First-principles data

B1 rubidium chloride / r2SCAN+rVV10 / formation enthalpy -2.3 eV/atom [observed: formation enthalpy -435.4 kJ/mol (B1, 298.15 K)]